Calculated properties

| formula | space group | case | functional | energy relative to the R3m order with 20% unlike pairs [meV/atom] |
|---|---|---|---|---|
| GaAl₂B₂Sb₅ | R3m | ordering with R3m symmetry, 30% of pairs unlike | r2SCAN | 2.856 |
| Al5N2PAs2 | R3m | R3m order with 10% unlike pairs | PBEsol | -0.997 |